crystal	theory	remark	result
single Cs atom on freestanding 1H-MoSe₂ monolayer with one Se vacancy in the top Se layer	RPBE on r²SCAN+rVV10 geometries	not checked against measurements	barrier to pass through the sheet from where it lands (from above) 9.64 eV; barrier to pass through the sheet from where it lands (from below) 9.29 eV
single Cr atom on freestanding 1H-MoTe₂ monolayer with one Te vacancy in the top Te layer	RPBE on r²SCAN+rVV10 geometries	not checked against measurements; from below, a trap on the path costs more to leave	barrier to pass through the sheet from where it lands (from above) 2.77 eV; barrier to pass through the sheet from where it lands (from below) 1.05 eV
K single atom on a free-standing 1H-MoSe₂ monolayer with a single O-for-Se substitution in the top Se layer	RPBE on r²SCAN+rVV10 geometries	not checked against measurements	barrier to pass through the sheet from where it lands (from above) 7.78 eV; barrier to pass through the sheet from where it lands (from below) 7.31 eV
Cs single atom on a free-standing 1H-MoS₂ monolayer with a single O-for-S substitution in the top S layer	HSE06+rVV10 on r²SCAN+rVV10 geometries	not checked against measurements	barrier to pass through the sheet from where it lands (from above) 12.54 eV; barrier to pass through the sheet from where it lands (from below) 12.04 eV
Re adatom on a free-standing 1H-WS₂ monolayer with a V_S2 column vacancy (top and bottom S of the same column missing)	HSE06+rVV10 on r²SCAN+rVV10 geometries	not checked against measurements; assumes that the spin changes freely; leaving the opening costs more	barrier to pass through the sheet from where it lands 3.02 eV
one Cd atom on a substrate-free 1T-PtSe₂ single layer with an isolated Se vacancy in the upper atomic plane of Se	r²SCAN+rVV10	not checked against measurements; assumes that the spin changes freely	barrier to pass through the sheet from where it lands (from above) 1.98 eV; barrier to pass through the sheet from where it lands (from below) 0.74 eV
one Mo atom on free-standing monolayer 1H-MoTe2 with O in place of one Te of the upper face	rev-vdW-DF2 on r²SCAN+rVV10 geometries	not checked against measurements; a trap on the path costs more to leave; from below, a trap on the path costs more to leave	barrier to pass through the sheet from where it lands (from above) 1.29 eV; barrier to pass through the sheet from where it lands (from below) 0.42 eV
one Ir adatom on unsupported graphene with one missing C atom, under 4% biaxial tension	HSE06+rVV10 on r²SCAN+rVV10 geometries	not checked against measurements; leaving the opening costs more	barrier to pass through the sheet from where it lands 1.74 eV
Au single atom on a free-standing 1H-MoS₂ monolayer with a single O-for-S substitution in the top S layer	HSE06+rVV10 on r²SCAN+rVV10 geometries	not checked against measurements	barrier to pass through the sheet from where it lands (from above) 5.25 eV; barrier to pass through the sheet from where it lands (from below) 5.28 eV
one Na atom on free-standing graphene with a divacancy whose 4 rim atoms are replaced by N and O in turn	r²SCAN+rVV10	not checked against measurements; leaving the opening costs more	barrier to pass through the sheet from where it lands 1.08 eV
one Al atom on suspended graphene with a H-saturated double vacancy, each of its 4 edge atoms bearing one H	HSE06+rVV10 on r²SCAN+rVV10 geometries	not checked against measurements	barrier to pass through the sheet from where it lands 1.77 eV
one Au adatom on freestanding perfect 1H-WSe₂ monolayer with the in-plane lattice expanded by 4% biaxially	rev-vdW-DF2 on r²SCAN+rVV10 geometries	not checked against measurements	barrier to pass through the sheet from where it lands 2.27 eV
one Ir atom on a substrate-free 1T-PtS₂ single layer with an isolated S vacancy in the upper atomic plane of S	rev-vdW-DF2 on r²SCAN+rVV10 geometries	not checked against measurements; from below, a trap on the path costs more to leave	barrier to pass through the sheet from where it lands (from above) 2.05 eV; barrier to pass through the sheet from where it lands (from below) 0.72 eV
one Cr atom on free-standing monolayer 1H-MoS2 with O in place of one S of the upper face	r²SCAN+rVV10	not checked against measurements; the path crosses beside the opening; assumes that the spin changes freely	barrier to pass through the sheet from where it lands (from above) 3.21 eV; barrier to pass through the sheet from where it lands (from below) 3.08 eV; barrier to pass through the sheet from its deepest site 3.24 eV
K adatom on free-standing graphene with a F-passivated six-atom pore (one ring missing), one F on each of the 6 rim atoms	rev-vdW-DF2 on r²SCAN+rVV10 geometries	not checked against measurements	barrier to pass through the sheet from where it lands 1.85 eV
one In atom on free-standing monolayer 1H-MoTe2 with two Te vacancies, one in each face and as close as they can be	RPBE on r²SCAN+rVV10 geometries	not checked against measurements; the top is a crossing of two electronic states; assumes that the spin changes freely; leaving the opening costs more	barrier to pass through the sheet from where it lands 1.38 eV; barrier to pass through the sheet from its deepest site 0.98 eV
one Fe atom on free-standing monolayer 1H-WS2 with O in place of one S of the upper face	RPBE on r²SCAN+rVV10 geometries	not checked against measurements; assumes that the spin changes freely	barrier to pass through the sheet from where it lands (from above) 3.22 eV; barrier to pass through the sheet from where it lands (from below) 3.64 eV
single Li atom on freestanding h-BN monolayer with a 21.8° tilt grain boundary of pentagon-heptagon (5-7) pairs containing N-N bonds	r²SCAN+rVV10	not checked against measurements; from below, a trap on the path costs more to leave	barrier to pass through the sheet from where it lands (from above) 1.39 eV; barrier to pass through the sheet from where it lands (from below) 1.44 eV
one Hf atom on free-standing monolayer 1H-MoSe2 with one Se vacancy in the upper face	rev-vdW-DF2 on r²SCAN+rVV10 geometries	not checked against measurements; from below, a trap on the path costs more to leave; the highest hop lies on one face, not in the crossing; assumes that the spin changes freely; leaving the opening costs more; this method shows no barrier at that structure	barrier to pass through the sheet from where it lands (from below) -0.05 eV
single Pb atom on free-standing monolayer 1H-TaS₂ with a single Ta vacancy	r²SCAN+rVV10 on rev-vdW-DF2 geometries	not checked against measurements; noisy, as this method makes the sheet falsely magnetic	barrier to pass through the sheet from where it lands 0.95 eV
single Ga adatom on free-standing monolayer h-BN with a six-atom ring vacancy	r²SCAN+rVV10	not checked against measurements; the atom falls into the opening, which then holds it; leaving the opening costs more	barrier to pass through the sheet from where it lands 0.00 eV
single Co atom on freestanding pristine monolayer 1H-MoSe₂	HSE06+rVV10 on r²SCAN+rVV10 geometries	not checked against measurements	barrier to pass through the sheet from where it lands 0.61 eV
one Ir adatom on freestanding perfect 1H-WSe₂ monolayer with the in-plane lattice expanded by 6% biaxially	HSE06+rVV10 on r²SCAN+rVV10 geometries	not checked against measurements; a trap on the path costs more to leave	barrier to pass through the sheet from where it lands 0.52 eV
one Ti atom on free-standing pristine monolayer 1H-MoS2, at 2% biaxial tension	r²SCAN+rVV10	not checked against measurements; assumes that the spin changes freely	barrier to pass through the sheet from where it lands 1.20 eV